Simulation summary

With LAK on r2SCAN geometries, we obtain for an O atom (bonded to 1 In and 2 Ga; 2.50 Å from the defect) at an O vacancy holding two H (charge 0; as two H on metals; the missing O was bonded to 1 In, 1 Ga and 1 Zn; nearest metals Zn at 2.1 Å, In at 2.1 Å, Zn at 2.7 Å, Ga at 3.0 Å and Ga at 3.1 Å) in amorphous InGaZnO₄ quenched at 3 K/ps (remark: such values missed their lab check; a learned potential made the glass) a ¹⁷O quadrupolar coupling constant C_Q of 5.22 MHz.